| Formula | Space group | Functional | Remark | Result | observed |
|---|---|---|---|---|---|
| LiSn | P2/m | r2SCAN | - | density 5.07 g/cc; ΔE vs. competing phases -19 meV atom⁻¹; E$_{coh}$ per atom 2.75 eV/atom; density of states at the Fermi level 0.26 per eV per atom | - |
| rhombohedral phosphorus | - | HSE06 | - | computed E$_{gap}$ 0.0 eV | P (bulk phosphorene (black phosphorus)): band gap 0.3 eV (298 K, bulk) |
| ScOF | Pmmn | HSE06 | - | computed lowest direct bandgap 6.55 eV | - |
| Ta2CS | P63/mmc | r2SCAN+rVV10 | - | mean atomic volume 14 Å^3/atom | - |
| Th(PO$_{4}$)F | P2$_{1}$/m | r2SCAN | - | net spin moment 0.0 μB/atom | - |
| Cs$_{2}$KSb | Cmcm | PBE | - | density 3.15 g/cc; ΔE vs. competing phases 75 meV atom⁻¹; E$_{coh}$ per atom 1.56 eV/atom; density of states at the Fermi level 0.05 per eV per atom | - |
| Na$_{2}$RuNbO$_{6}$ | C2/m | r2SCAN | - | density 4.92 g/cc; ΔE vs. competing phases 14 meV atom⁻¹; E$_{coh}$ per atom 5.25 eV/atom; density of states at the Fermi level 0.04 per eV per atom | - |
| Yb$_{2}$SnS$_{4}$ | Cmmm | r2SCAN | the magnetic order is undecided | net spin moment 0.1 μB/atom | - |
| Pt2Al | Pnma | PBE | - | G-modulus 58.1 GPa; elastic modulus 159 GPa | - |
| Mn(HCO3)2 | Pbca | r2SCAN+U+rVV10 | - | mean atomic volume 10 Å^3/atom | - |
| VCoBe$_{2}$ | I4/mmm | r2SCAN | - | net spin moment 0.0 μB/atom | - |
| U$_{4}$Tc$_{7}$Ge$_{6}$ | Im$\bar{3}$m | PBE | - | largest atom-resolved magnetic moment 0.40 μ_B; net magnetization 0.06 T; modulus of the electron spin polarization P(E$_{F}$) 46 %; E(lowest non-FM order) − E(FM) 4 meV per magnetic atom | - |
| Rb$_{3}$AuSn$_{4}$ | Pmmn | r2SCAN | - | density 4.85 g/cc; E$_{coh}$ per atom 2.73 eV/atom | - |
| GeSbTe | P3m1 | HSE06 | - | computed lowest direct bandgap 0.68 eV | - |
| Pb$_{2}$BrCl$_{3}$ | Pmn2$_{1}$ | the Bethe-Salpeter equation (on r2SCAN's bands) | - | S$_{1}$ exciton binding energy (BSE) 0.394 eV; energy offset ΔE of the lowest optically bright exciton from the lowest singlet state 0.000 meV; total oscillator strength of the lowest bright exciton 4.48 per nm³; oscillator strength f of the lowest-energy bright exciton, maximized over light polarization 13.4 per nm³; exciton singlet–triplet splitting 193.2 meV | - |
| Ca$_{2}$Mo$_{3}$O$_{8}$ | P6$_{3}$mc | r2SCAN+U | - | mean atomic volume 13 Å^3/atom | - |